DFT results

1. GaAl2In2Y3N8 (Cm): DFT (PBE) (remark: doubtful: it includes the strain energy of another functional's geometry) energy of mixing from Y3In2Al3N8 and Y3In2Ga3N8 in the Cm structure 3.940 meV/atom